First-principles data

Mn_5 cluster supported on a MoSe2 monolayer, lowest heaped or upright form by r2SCAN+rVV10 (remark: its magnetic state differs between methods) => d_min(Mn-Mn) in the cluster 2.55 Å, min. distance to a surface selenium atom 2.52 Å, Q_Bader of the cluster 1.76 e, sum of the Hirshfeld spin moments of the cluster atoms 13.1 μB, E_adh, frozen free-cluster reference (positive = bound) 2.90 eV
cluster of 6 manganese atoms on adsorbate-free CoSi2(111) whose surface is a Si-Co-Si trilayer, lowest heaped or upright form by r2SCAN+rVV10 => d_min(Mn-Mn) in the cluster 2.60 Å, min. distance to a surface silicon atom 2.44 Å, Q_Bader of the cluster 2.44 e, sum of the Hirshfeld spin moments of the cluster atoms 2.8 μB, E_adh, frozen free-cluster reference (positive = bound) 15.29 eV
3-atom Mn cluster on the bare TaC(100) surface, lowest flat-lying form by r2SCAN+rVV10 (remark: its magnetic state differs between methods) => d_min(Mn-Mn) in the cluster 2.74 Å, min. distance to a surface carbon atom 1.98 Å, Q_Bader of the cluster 0.86 e, sum of the Hirshfeld spin moments of the cluster atoms 13.3 μB, E_adh, frozen free-cluster reference (positive = bound) 7.09 eV
a 2-atom Mn cluster on α-cristobalite SiO2(101) with 2.4 OSiMe3 and 2.4 OH per nm², lowest heaped or upright form by r2SCAN+rVV10 (remark: may include a change of the surface itself; an atom lies within the surface) => d_min(Mn-Mn) in the cluster 2.61 Å, min. distance to a surface oxygen atom 2.36 Å, Q_Bader of the cluster 0.29 e, sum of the Hirshfeld spin moments of the cluster atoms 9.7 μB, E_adh, frozen free-cluster reference (positive = bound) 0.72 eV